| Compound | Symmetry | Method | Calculated band gap Eg [eV] |
|---|---|---|---|
| tetragonal CuGaSi2As4 | I-4 | r²SCAN+rVV10 | 0.68 |